Calculated properties

reaction of adsorbed NH₃ with adsorbed I to form adsorbed NH₂ and adsorbed HI on the Si-terminated (111) facet of NiSi₂ by harmonic transition-state theory on RPBE//rev-vdW-DF2 (remark: a lower minimum lies just before the saddle) → base-10 logarithm of the per-site forward rate constant in s⁻¹ at 200 °C and unit coverages 4.5, base-10 logarithm of the per-site forward rate constant in s⁻¹ at 300 °C and unit coverages 6.3, base-10 logarithm of the per-site forward rate constant in s⁻¹ at 400 °C and unit coverages 7.5